- the gas-phase dissociation Fe(O2CH)2 → Fe(O2CH) + O2CH: r²SCAN-D4//ωB97X-D3(BJ) (remark: not checked against measurements; a ground state's spin is unsure) bond dissociation energy at 0 K 4.62 eV
- reaction FNO2(g) → FNO(g) + O(g): PBE0-D3(BJ)//ωB97X-D3(BJ) (remark: not checked against measurements) bond dissociation energy at 0 K 3.12 eV
- SiF4(NH3)(g) dissociating to SiF4(g) and NH3(g): PBE0-D3(BJ)//ωB97X-D3(BJ) (remark: not checked against measurements) bond dissociation energy at 0 K 0.34 eV
- the gas-phase dissociation SeO2(OH)2 → SeO2(OH) + OH: B2GP-PLYP-D3(BJ)//ωB97X-D3(BJ) (remark: not checked against measurements) bond dissociation energy at 0 K 2.77 eV
- gas-phase dissociation P(NMe2) → P + NMe2: CCSD(T)//ωB97X-D3(BJ) (remark: not checked against measurements; spin-contaminated) bond dissociation energy at 0 K 2.77 eV
- the gas-phase dissociation RuO2F2 → RuO2F + F: CCSD(T)//ωB97X-D3(BJ) (remark: not checked against measurements; some of this molecule's thresholds have a large triples correction) bond dissociation energy at 0 K 3.06 eV
- the gas-phase dissociation Mg(OEt) → Mg + OEt: ωB97M-V//ωB97X-D3(BJ) (remark: not checked against measurements; unsure, as CCSD(T) disagrees; a structure keeps a stray imaginary mode) bond dissociation energy at 0 K 2.20 eV
- H atom loss from gas-phase CF3CH=CF2 to form CF3CCF2, parent molecule: 1,1,3,3,3-pentafluoropropene: ωB97M-V//ωB97X-D3(BJ) (remark: not checked against measurements) bond dissociation energy at 0 K 5.08 eV
- the gas-phase dissociation Al(OEt)2 → Al(OEt) + OEt: CCSD(T)//ωB97X-D3(BJ) (remark: not checked against measurements; a structure keeps a stray imaginary mode) bond dissociation energy at 0 K 2.73 eV
- gas-phase dissociation B(tBu)Cl2 → BCl2 + tBu: CCSD(T)//ωB97X-D3(BJ) (remark: not checked against measurements) bond dissociation energy at 0 K 4.18 eV
- SiCl(OH)(g) dissociating to SiCl(g) and OH(g): ωB97M-V//ωB97X-D3(BJ) (remark: not checked against measurements) bond dissociation energy at 0 K 5.37 eV
- gas-phase dissociation EtCpH → C6H7 (SMILES [CH2]C1=CC=CC1) + CH3, parent molecule: 1-ethylcyclopentadiene: CCSD(T)//ωB97X-D3(BJ) (remark: not checked against measurements) bond dissociation energy at 0 K 2.97 eV